According to HSE, yttrium oxyorthogermanate [C2/c] has a calculated energy gap of 5.86 eV.

According to HSE, AgRuCl6 [R-3] has a calculated energy gap of 1.02 eV.

At the HSE level, Tl3YSb2S6 [C2/m] shows a calculated energy gap of 1.34 eV.

According to HSE, Cs2PS5 [P-1] has a calculated energy gap of 3.24 eV.

At the GW (G0W0@r²SCAN) level, alpha-SrGe(PO4)2 shows a calculated energy gap of 8.03 eV.

According to r²SCAN, TlNbO4 [P2/c] has a calculated energy gap of 2.62 eV.

According to HSE, La3CuSnS7 [P6_3] has a calculated energy gap of 2.87 eV.

According to r²SCAN+rVV10, C20H14CdO10 [P-1] has a calculated energy gap of 2.78 eV.

At the HSE level, Sm2CdGe2 [P4/mbm] (remark: 4f levels left out) shows a calculated energy gap of 0.00 eV.

At the HSE level, NaCl-type sodium hydride shows a calculated energy gap of 4.85 eV.

At the HSE level, La4NiFe3O12 [P-1] shows a calculated energy gap of 0.00 eV.

According to r²SCAN, CoSn4 [Ccce] has a calculated energy gap of 0.00 eV.

According to r²SCAN+rVV10, Fr2KYCl6 [Fm-3m] has a calculated energy gap of 5.70 eV.

At the HSE level, RaSr2Sb2 [P-3m1] shows a calculated energy gap of 1.86 eV.

At the HSE level, PbAs2O4 [P21/c] shows a calculated energy gap of 3.97 eV.

At the HSE level, Na4Pu3WN8 [C2/m] shows a calculated energy gap of 0.00 eV.